Crystal & System & Method & Remark & ¹⁷O QCC (C_Q) [MHz] \\
\hline
amorphous InGaZnO4 of low density (4.75 g/cm³) & O atom (bonded to 1 In and 2 Zn at 1.86 to 2.03 Å), defect-free, quenched sample 4 & r²SCAN with semicore states & such values missed their lab check; a learned potential made the glass & 5.24 \\